AcSeF (P6_3/mmc); r2SCAN+SOC; valence split off energy: 0.59 eV; valence spin splitting: 0.00 meV; valence spin splitting coefficient α: 0.00 eV Å; conduction spin splitting: 0.00 meV; conduction spin splitting coefficient α: 0.00 eV Å
Fe3Pt (Cmcm); r2SCAN+SOC; magnetic anisotropy constant: 0.69 MJ/m³; magnetic anisotropy energy: 0.075 meV per magnetic atom; magnetic anisotropy field: 0.85 T; magnetic hardness parameter: 0.45; bound on the energy product: 814 kJ/m³; spin magnetisation: 2.06 T; vs experiment: Fe3Pt (Cu3Au (L1_2) type, ordered, Pm-3m): saturation moment per atom 2.2 μB (extrapolated to 0 K, magnetization)